Computed values

| Crystal | Method | Transition-state Ta–O bond length for the bond being broken [Å] | Imaginary frequency of the transition state (magnitude, rigid slab) [cm-1] | Q_ads^TS (Bader, net) [e] | ΔZPE‡ (forward) [eV] |
|---|---|---|---|---|---|
| surface reaction Ta(CH3O)4* → Ta(CH3O)3* + CH3O* on the N termination of ε-phase TaN(10-11) | rev-vdW-DF2 | 2.73 | 132 | -0.26 | -0.06 |